Simulation summary

transition-state theory on r2SCAN+rVV10 (no better than guessing on published processes) gives the initial uptake of RuO4 after the inhibitor thiophene (100 Pa; a layer with a one-molecule gap in each cell wherever it stays) on bare TiN(100) versus amorphous SiO2 with 4.1 OH per nm² (precursor at 10 Pa) (remark: this method missed its lab check on sticking probabilities; first steps on ideal surfaces, not a film's selectivity; one patch of a glass that a learned potential made; the limits are for a further step that takes 1 s or no time; the slab has a lower form; this approach missed its lab check on selectivity) a lower limit of the base-10 logarithm of the rate of uptake on TiN(100) relative to that on SiO2 at 150 °C of 11.3, a lower limit of the base-10 logarithm of the rate of uptake on TiN(100) relative to that on SiO2 at 250 °C of 10.0, a lower limit of the base-10 logarithm of the rate of uptake on TiN(100) relative to that on SiO2 at 350 °C of 9.1, an upper limit of lg(R_TiN(100)/R_SiO2) at T = 150 °C of 23.4, an upper limit of lg(R_TiN(100)/R_SiO2) at T = 250 °C of 22.0 and an upper limit of lg(R_TiN(100)/R_SiO2) at T = 350 °C of 21.1.